Computed values

Within r2SCAN meta-GGA, Os3CoTi8 [P4/mmm, #123] is found to have a shear modulus G of 94 GPa and an E-modulus of 238 GPa.
Within r2SCAN meta-GGA, Al4NiYGe2 [R-3m, #166] is found to have a shear modulus G of 66 GPa and an E-modulus of 160 GPa.
Fe5Ge [P-3m1, #164] was studied in r2SCAN meta-GGA, where its shear modulus G equals 47 GPa and its E-modulus equals 129 GPa.
Within r2SCAN meta-GGA, ε-tricopper antimonide is found to have a shear modulus G of 26 GPa and an E-modulus of 71 GPa.
Zn12Sm [I4/mmm, #139] was studied in r2SCAN meta-GGA, where its shear modulus G equals 63 GPa and its E-modulus equals 155 GPa.
FeSr4O6 [C2/c, #15] was studied in r2SCAN meta-GGA, where its shear modulus G equals 55 GPa and its E-modulus equals 139 GPa.
Within r2SCAN meta-GGA, LaGeSe3 [P21/c, #14] is found to have a shear modulus G of 21 GPa and an E-modulus of 53 GPa.
Co2ZrAl [Fm-3m] was studied in r2SCAN meta-GGA, where its shear modulus G equals 99 GPa and its E-modulus equals 244 GPa.